- bare (0001) surface of α-Al2O3, surface O atom (bonded to 3 Al, and to Zr of the adsorbate; level with the adsorbate-free surface's top heavy atom) beside intact adsorbed ZrCp(NMe2)3, at a coverage of 0.73/nm²: HSE06 ΔSCF on r2SCAN+rVV10 geometries (remark: its lab check passed, but had no case like this; partly dissociated, with a bond stretched by over 18%; at best metastable, as a reacted form is lower) BE(O 1s) relative to E_vac of the surface prior to adsorption (single-line experimental calibration) 536.01 eV, ΔBE(O 1s) vs. the substrate peak 0.78 eV
- adsorbate-free Ru(0001), O atom (in Cl2MoO; bonded to Mo, and to Ru of the surface) of the adsorbed product of the step MoO2Cl2 → MoOCl2* + O*, at a coverage of 0.99/nm²: PBEsol ΔSCF on r2SCAN+rVV10 geometries (remark: its lab check passed, but had no case like this; the product may have lower forms) BE(O 1s) relative to the Fermi edge with single-line experimental calibration 530.39 eV
- α-cristobalite SiO2(101) with 4.9 single silanols per nm², O atom (bonded to C and Hf; one of 4 alike) of intact adsorbed Hf(OEt)4, coverage 0.61 per nm²: HSE06 ΔSCF on r2SCAN+rVV10 geometries (remark: its lab check passed, but had no case like this; at best metastable, as a reacted form is lower) BE(O 1s) relative to E_vac of the surface prior to adsorption (single-line experimental calibration) 536.54 eV, ΔBE(O 1s) vs. the substrate peak -1.41 eV
- a-HfO2 with OH coverage of 6.7 nm⁻², O atom (in CHO2; bonded to C, and to Hf of the surface; one of 2 alike) of reacted HCOOH (split into CHO2 (on Hf) and H (on O)), at a coverage of 0.84/nm²: r2SCAN ΔSCF on r2SCAN+rVV10 geometries (remark: its lab check passed, but had no case like this; one small patch, and a learned potential made the glass; other products may be lower) BE(O 1s) relative to E_vac of the surface prior to adsorption (single-line experimental calibration) 536.32 eV, ΔBE(O 1s) vs. the substrate peak 1.97 eV, O 1s initial-state shift vs. the substrate line 0.90 eV, final-state (screening) contribution to the O 1s binding energy shift from the substrate line 1.07 eV
- TiN(111) with a complete O monolayer at the would-be N positions and 1/3 ML of H bound to O, O atom (in HO2; bonded to H and O, and to Ti of the surface) of reacted O2 (turned into HO2 (with H from the slab, on Ti)), at a coverage of 1.08/nm²: PBEsol ΔSCF on r2SCAN+rVV10 geometries (remark: its lab check passed, but had no case like this; an idealized termination; other products may be lower) BE(O 1s) relative to the Fermi edge with single-line experimental calibration 533.26 eV
- hydroxylated m-ZrO2(-111) slab with 4.5 bridge-bonded OH per nm² of surface, surface O atom (bonded to 3 Zr, and to Cl of the adsorbate; 0.8 Å below the adsorbate-free surface's top heavy atom) beside reacted ClF3 (split into ClF (on O) and 2 × F (on Zr)), at a coverage of 0.75/nm²: HSE06 ΔSCF on r2SCAN+rVV10 geometries (remark: its lab check passed, but had no case like this; other products may be lower) BE(O 1s) relative to E_vac of the surface prior to adsorption (single-line experimental calibration) 536.14 eV, ΔBE(O 1s) vs. the substrate peak 1.51 eV
- bare Cu(111), O atom (bonded to S, and to Cu of the surface) of intact adsorbed SO2, coverage 1.14 per nm²: RPBE ΔSCF on r2SCAN+rVV10 geometries BE(O 1s) relative to the Fermi edge with single-line experimental calibration 530.20 eV
- a-InGaZnO4 with OH coverage of 6.9 nm⁻², O atom (bonded to C, and to Ga of the surface) of intact adsorbed acetic acid, at a coverage of 0.86/nm²: r2SCAN ΔSCF on r2SCAN+rVV10 geometries (remark: its lab check passed, but had no case like this; one small patch, and a learned potential made the glass; the surface is metastable, as it has a lower form) BE(O 1s) relative to E_vac of the surface prior to adsorption (single-line experimental calibration) 537.21 eV, ΔBE(O 1s) vs. the substrate peak 2.66 eV, O 1s initial-state shift vs. the substrate line 1.18 eV, final-state (screening) contribution to the O 1s binding energy shift from the substrate line 1.48 eV